Task: estimate the r2SCAN+rVV10 on rev-vdW-DF2 geometries result for an ordered monolayer of the amine C6H7N (R-NH2 → RNH2*, R = phenyl) on bare Rh(111) substrate (3.22 molecules per nm², 1 per cell) (remark: not checked against measurements).
Answer: reaction energy per molecule relative to the uncoated surface and gas-phase molecules (negative = favorable) -1.50 eV and work function of the unfunctionalized surface 5.25 eV